Computed values

AuNY2 in Cmcm, #63 | r2SCAN meta-GGA | magnetisation μ_0M 0.072 T | spin polarization at E_F -35 %
Cl8Co4Cs in P3, #143 | r2SCAN+U+rVV10 | magnetisation μ_0M 0.18 T
MnO12P4 in P21/c, #14 | r2SCAN+U | magnetisation μ_0M 0.17 T
AlMnV6 in Pm-3, #200 | r2SCAN meta-GGA | magnetisation μ_0M 0.011 T | spin polarization at E_F -5 %
BEuNi4 in P6/mmm, #191 | r2SCAN meta-GGA | magnetisation μ_0M 1.02 T | spin polarization at E_F 66 %
AgCaLaMg in P4mm, #99 | r2SCAN meta-GGA | magnetisation μ_0M 0.028 T | spin polarization at E_F 13 %
BaSr6Mg in Amm2 | r2SCAN meta-GGA | magnetisation μ_0M 0.004 T | spin polarization at E_F -8 %
SrCoN in Pnma | r2SCAN meta-GGA | magnetisation μ_0M 0.38 T | spin polarization at E_F -55 %
SiSr in Immm, #71 | r2SCAN meta-GGA | magnetisation μ_0M 0.017 T | spin polarization at E_F -10 %
AmBr6Cs2Na in Fm-3m, #225 | r2SCAN+rVV10 | magnetisation μ_0M 0.19 T
Ca6PdSi2 in P-62m, #189 | r2SCAN meta-GGA | magnetisation μ_0M 0.013 T | spin polarization at E_F -9 %
Cs2Zn2PuTe4 in C2/m | r2SCAN+rVV10 | magnetisation μ_0M 0.20 T | spin polarization at E_F 73 %
BaFeMn2O9Si2 in C2, #5 | r2SCAN+U | magnetisation μ_0M 0.25 T
Na2TlVBr6 in P1 | r2SCAN+U+rVV10 | magnetisation μ_0M 0.078 T
Al6B8O24YYb in R32, #155 | r2SCAN meta-GGA | magnetisation μ_0M 0.033 T
AgF6Fr2Ni in I4/mmm, #139 | r2SCAN+U | magnetisation μ_0M 0.067 T